Simulation summary

In2Al5P3As4 [R3m], at 4 GPa by EV93 => calculated Eg^dir 1.751 eV
In2Zn2O5 [P-3m1] by AM05 => calculated Eg^dir 1.158 eV
AsCl5 [No. 12], pressure: 2 GPa by r2SCANh => calculated Eg^dir 2.291 eV
Lu2Zr2S7 (lutetium zirconium sulfide) [No. 227] by r2SCAN meta-GGA => calculated Eg^dir 0.815 eV
C18H14O2Se2 [No. 2], (010) biaxial strain, ε = +1.5% by DD-r2SCANH (remark: doubtful: the k-mesh, or the interpolation on it, may be too coarse) => calculated Eg^dir 1.667 eV
In6AlAs6P [R3m], -3% biaxial strain in the (0001) plane by HSE06 hybrid DFT => calculated Eg^dir 0.777 eV, total energy per atom referenced to zero strain 22.07 meV atom⁻¹, half-trace of the in-plane stress tensor (compression negative) -4.416 GPa
CuAgGeS3 [No. 8] by HSE06 hybrid DFT => calculated Eg^dir 0.656 eV
ordered BiOCl0.5Br0.5, sheet, under an in-plane biaxial strain of -2% by DFT (PBEsol) => calculated Eg^dir 3.338 eV